* TaSi4C3Ge2 in P3m1: rev-vdW-DF2 crystal density 5.641 g/cm^3, average nearest-neighbor distance 2.099 Å, unit cell dimension a 3.037 Å, length of lattice vector c 17.49 Å, mean distance between the Ta site and its first-shell neighbors 2.115 Å
* Hg2SeTe in R3m, +1% biaxial strain in the (10-10) plane: MACE-MPA-0+D3(BJ) (machine-learned potential) atomic volume 32.9 Å3/atom